First-principles data

Calculations on Er replacing Si (ErSi) in 4H-SiC (P63mc) (on the 2a site with 4 C neighbours at a mean 1.88 Å) with HSE yield a distance from the Er atom to its nearest neighbour, C (charge +1) of 2.22 Å, a displacement of the Er atom from the lattice site (charge +1) of 0.23 Å, a distance from the Er atom to its nearest neighbour, C (charge 0) of 2.19 Å, a displacement of the Er atom from the lattice site (charge 0) of 0.19 Å, a distance from the Er atom to its nearest neighbour, C (charge -1) of 2.20 Å and a displacement of the Er atom from the lattice site (charge -1) of 0.07 Å.